Calculated properties

Task: estimate the HSE result for LiFePb2O6 (lithium iron lead oxide) in C2/c, no. 15 (remark: not the ground state).
Answer: magnetic moment 0.50 μ_B/atom

Task: estimate the r²SCAN result for Mg4SSeTe2 in I-4, no. 82.
Answer: v_t (polycrystal) 2.213 km s⁻¹ and θ_D from elastic constants 241.8 K

Q: What does GGA-PBEsol give for intermetallic CoPtNi2 (100) in I4/mmm, no. 139 (3.6-Å-thick slab)?
A: The surface energy σ is 2.52 J/m².

Q: What does LDA give for the point defect Si_Pt in B20 AlPt in P213, no. 198 (12.5% Si-doped)?
A: The average DOS within approximately ±0.4 eV of the Fermi level is 0.267 states/eV per atom.